{"formula": "wurtzite zinc selenide", "sg": "P6₃mc, No. 186", "case": "+1% biaxial strain in the (0001) plane", "xc": "PBE", "total energy per atom referenced to zero strain [meV atom⁻¹]": 1.498, "half-trace of the in-plane stress tensor (compression negative) [GPa]": 1.147}